First-principles data

A Ga atom (neighbours O at 1.90, 1.98, 1.99, 2.03, 2.05 and 2.11 Å; nearest metal In at 3.04 Å; 2.22 Å from the defect) at interstitial H (charge +1; as a hydroxyl; nearest metals Ga at 2.2 Å, In at 2.6 Å, In at 3.0 Å, Ga at 3.1 Å and In at 3.2 Å) in amorphous indium-gallium oxide (3:1 In:Ga) was studied in DFT (r2SCAN) (remark: not checked against measurements; a learned potential made the glass; without the cell's charged background, about 0.2 eV higher per unit of positive charge; with the core hole its sign may differ), where its Ga 1s BE shift (initial state only) vs. mean Ga BE of the defect-free film equals 0.13 eV and its initial-state Ga 1s core-level binding energy shift relative to the same atom in the defect-free structure equals 0.42 eV.
Within r2SCAN+rVV10, pyridine adsorbed on bare Au(111) (coverage 0.86 per nm², intact) (remark: this method missed its lab check; the real surface's reconstruction is left out) is found to have an adsorption energy, negative when adsorption is favourable of -0.87 eV.
Within r2SCAN with half a core hole, an O atom (neighbours Zn at 1.96 Å (which has 4 O), Zn at 1.97 Å (4 O), Zn at 1.97 Å (4 O), Zn at 2.00 Å (4 O)) in amorphous gallium-zinc oxide (1:5 Ga:Zn) (quench 7, defect-free, rearranged to lower energy, 1 eV broadening, energies calibrated to expt. ZnO peak) (remark: such values missed their lab check; a learned potential made the glass) is found to have an O K-edge XANES onset energy at σ = 0.25 Mb of 531.93 eV, an O K-edge absorption centroid position in the 528–548 eV window of 538.83 eV, an E_peak (O K-edge XAS, peak 1 of 3) of 534.4 eV, an energy of the 2nd of 3 peaks in the O K-edge XANES of 537.4 eV and an O K-edge XANES peak position (peak 3 of 3) of 540.5 eV.
A Bi dopant on a Ga site (Bi_{Ga}) in monoclinic gallia (6-fold O-coordinated Ga site, mean distance 2.00 Å, total magnetic moment 0 μB for q = +2 and 1 μB for q = +1) was studied in DD-r2SCAN (remark: such barriers missed their lab check, and real ones can be far lower), where its ΔE_b for e⁻ capture (Marcus), initial charge state +2 equals 0.43 eV.
Within RPBE at r2SCAN's lattice, interstitial Na in alpha-quartz SiO2 [P3221] (charge +1, C1 but nearly C2 symmetry, atom: the defect's Na, with 6 O as neighbours) is found to have an Einstein frequency along the stiffest axis (all other atoms fixed) of 395 cm-1.
Janus monolayer SnSiS2 of SnS type with Si–S in the top sublayer and Sn–S in the bottom sublayer (polar displacement along the cell diagonal, own relaxed lattice) was studied in DFT (PBEsol) (remark: not checked against measurements; the gap closes away from the polar form, so it's sensitive to the k-mesh), where its E − E_polar equals 63.71 meV per 4-atom cell.
Within DFT (r2SCAN), mode I cleavage on (101) in vanadium trialuminide [I4/mmm] (D0₂₂, cleaved between planes 0.85 Å apart, Al-terminated on both sides) (remark: r2SCAN probably overstates the clean faces' magnetism) is found to have a largest local moment μ_max for a cleavage gap opened by 3.6 Å without relaxation of 1.82 μ_B and a largest site magnetic moment with the two halves moved rigidly far apart of 1.82 μ_B.
One Ar atom in amorphous TiSi2O6 was studied in transition-state theory on PBE0-D3(BJ) on r2SCAN+rVV10 geometries (remark: not checked against measurements; a learned potential made the glass; uncertain by an order of magnitude or more; a real film may be far more permeable), where its decadic logarithm of the gas permeability coefficient in mol/(m s Pa), low-concentration limit, 25 °C, median of 5 model cells equals -38.9, its decadic logarithm of the gas permeability coefficient in mol/(m s Pa), low-concentration limit, 200 °C, median of 5 model cells equals -29.8, its decadic logarithm of the gas permeability coefficient in mol/(m s Pa), low-concentration limit, 400 °C, median of 5 model cells equals -25.2 and its decadic logarithm of the gas permeability coefficient in mol/(m s Pa), low-concentration limit, 900 °C, median of 5 model cells equals -20.5.
Intact adsorbed SiH2 on ruthenium (0001) bearing a complete H adlayer in the fcc positions (0.99 nm⁻² coverage) was studied in r2SCAN on r2SCAN+rVV10 geometries (remark: a bond of the surface opens), where its work function with the adsorbate present equals 4.83 eV.
The etch step (*Cl)2(*O)2AlCl → the surface without it + AlCl3(g) (AlCl3 leaving; once the site has reacted with 3 HCl) on clean (1-102) face of α-phase Al2O3 (in-plane cell area of 1.22 nm²) was studied in r2SCAN+rVV10 (remark: the saddle covers only part of the step), where its difference in outward supercell dipole between the transition state and the starting surface (TS minus surface) equals 0.05 e Å.
Sn on Si's site in TaSi2 [P6222] was studied in DFT (r2SCAN), where its Bader charge on Sn equals -0.14 e, its μ(Sn) equals 0 μ_B, its relaxation volume ΔV_rel equals 9.4 Å3, its shortest tin-silicon distance equals 2.66 Å and its shortest tin-tantalum distance equals 2.70 Å.
Ge migration by the vacancy mechanism in TiC [Fm-3m] (on C's site, paired with a vacancy of C) was studied in optB86b-vdW on r2SCAN geometries (remark: not checked against measurements), where its solute–vacancy binding energy (positive = attractive) equals 0.10 eV.